Simulation summary

According to v2-sregTM, TaTiCo2Pt2Al2 in Pmm2 (1 + 1 superlattice) has a N(E) within ~0.4 eV of E_F of 0.754 states/eV per atom.
According to GFN1-xTB (tight binding), ZrS in P63/mmc has a N(E) within ~0.4 eV of E_F of 3.206 states/eV per atom.
At the r2SCAN+SOC level, CaYSeS in P4/mmm ((1+1) SL) shows a N(E) within ~0.4 eV of E_F of 0.298 states/eV per atom.
At the r2SCAN meta-GGA level, Sc4CoZnAl2 in R-3m shows a N(E) within ~0.4 eV of E_F of 0.458 states/eV per atom, a degree of spin polarisation around E_F of 12.14 % and a maximum local spin moment of 1.586 Bohr magnetons.
At the WC level, ZrGa2-type TiAl2 shows a N(E) within ~0.4 eV of E_F of 0.481 states/eV per atom.
At the r2SCAN meta-GGA level, ordered TaMo1.5W1.5 in Pmmn ((2+2) SL) shows a N(E) within ~0.4 eV of E_F of 0.422 states/eV per atom.
According to r2SCAN+SOC, ordered HfZr0.5Ti0.5N in Pm ((1+1) SL) has a N(E) within ~0.4 eV of E_F of 0.665 states/eV per atom.
According to r2SCAN+D3(BJ), ordered Hf0.5Ti0.5Se0.5Te1.5 in Pm has a N(E) within ~0.4 eV of E_F of 0.356 states/eV per atom.